First-principles data

Task: estimate the GGA-PBEsol result for AuZnSrBa3 (Pmm2, #25) (remark: doubtful: the cell and its end members may not have kept one structure).
Answer: energy of mixing from Sr4ZnAu and Ba4ZnAu in the P4/mmm structure -1.988 meV/atom